A (010) slab of silver indium telluride (AgInTe₂) (space group Pna2₁) (13.6 Å thick film) was studied in LDA, where its EA equals 4.49 eV. Within PET-MAD-S 1.6 (machine-learned potential), a neutral Se-on-S antisite (next to 1 Mo and 2 Ta) in TaMoS2Se2 (space group Pmc21) (24-atom cell, from the pure elements) (remark: doubtful: it includes the strain energy of another functional's geometry) is found to have an E_form of 0.55 eV. Within PBEsol+DMFT, Cu₂MnGeSe₄ (space group I4̄2m) is found to have a max. long-lived d moment (PM state) of 4.454 μB and a largest instantaneous d-shell magnetic moment of 4.499 μB. Hf2MoO6 (space group C2/m) was studied in MS0 (remark: doubtful: it includes the strain energy of another functional's geometry), where its ΔE_f equals -3.06 eV/atom. The (001) surface of Mg2Zr2Zn (space group I4/mmm) (10.3 Å film) was studied in LDA, where its electron work function equals 3.09 eV. Within r2SCAN+SOC, In substituting for Pd (next to 8 Pd and 4 Sc) in LaScPd6 (space group P4/mmm) (1 in 24) (remark: doubtful: it includes the strain energy of another functional's geometry) is found to have a substitutional energy of -0.87 eV. Neutral antisite Mo on the Nb sublattice (next to 6 Se) in NbMoSSe₃ (space group Pmm2) (supercell size: 24 atoms) was studied in GFN1-xTB (tight binding), where its density of electronic states g(E) within roughly 0.4 eV on either side of the Fermi level equals 0.639 states/eV per atom. Within PBEsol, a B-for-C substitution in iron cobalt gallium carbide (Fe₂CoGaC) (space group P2/m) (1 in every 6 substituted) is found to have a substitutional energy of 0.23 eV. Within r2SCAN, a neutral F interstitial in MgCd3Hg4Te8 (space group Pmm2) (32-atom cell) is found to have a theoretical max. energy gap near E_F of 0.405 eV and a theoretical E_LUMO − E_HOMO of 0.000 eV. Neutral antisite Zr on the Mg sublattice in MgZrGa₂ intermetallic (space group P4/mmm) (supercell size: 32 atoms) was studied in HSE06, where its density of electronic states g(E) within roughly 0.4 eV on either side of the Fermi level equals 0.309 states/eV per atom. Within rev-vdW-DF2, a W-for-Ta substitution in TaZn₃ intermetallic (space group P4/mmm) (1 in every 8 substituted) (remark: doubtful: it includes the strain energy of another functional's geometry) is found to have a substitutional energy of 0.91 eV. Within vdW-DF3-opt1, a Pb-for-Ge substitution (site 2 of 2) in strontium calcium rhodium germanide (SrCaRh₂Ge₂) (space group P4mm) (12.5% Pb doping) is found to have a density of electronic states g(E) within roughly 0.4 eV on either side of the Fermi level of 0.599 states/eV per atom. A neutral Au vacancy (site 1 of 3) in Mg4Au5Al (space group P4/mmm) (40-atom cell) was studied in r2SCAN (remark: doubtful), where its density of electronic states g(E) within roughly 0.4 eV on either side of the Fermi level equals 0.249 states/eV per atom. A Si-for-As substitution (site 1 of 2) in In₃As₂Sb (space group P6₃mc) (1 in every 12 substituted) was studied in r2SCAN, where its theoretical E_LUMO − E_HOMO equals 0.000 eV. Within EAM (force field), a (0001) slab of Fe₂Ni₇ intermetallic (space group P3̄1m) (6.0 Å thick film) is found to have an E_surf of 1.68 J/m². Within r2SCAN, SrPtGa₆ intermetallic (space group P4/mmm) is found to have a density of electronic states g(E) within roughly 0.4 eV on either side of the Fermi level of 0.271 states/eV per atom.